Computed values

Within PBEsol, LiTaO3 (space group R-3c) is found to have a density of 7.392 g cm⁻³, a mean nearest-neighbour distance of 1.971 Å, an a-axis lattice constant of 5.183 Å, a c-axis length of 13.66 Å and a ⟨dNN⟩ (Ta site, 6-fold coordination) of 1.981 Å. Experiment gives LiTaO3 (R-3c) a = 5.22, c = 13.763 Å (trigonal). Experiment gives LiTaO3 (3m, R3c) a density of 7.45 g/cm³ (single crystal). Co4AlSi (cobalt aluminum silicide) (space group P-6m2) was studied in PBE, where its density equals 7.199 g cm⁻³, its mean nearest-neighbour distance equals 2.339 Å, its a-axis lattice constant equals 3.976 Å, its c-axis length equals 4.898 Å and its average first-shell bond length around the Co site equals 2.541 Å.